Formula  Case  Functional  Remark  H(298 K) − ΣH(free reactants, 298 K) [kJ mol⁻¹]
the product complex of the gas-phase reaction Hf(CH3O)3Cp + SiF(OH)(OSiH3)2 → Hf(OSiF(OSiH3)2)(CH3O)2Cp + CH3OH  singlet; second reactant: a molecular model of a silanol beside a fluoride; surface modeled: silica  r2SCAN-D4//ωB97X-D3(BJ)  not checked against measurements  -82.1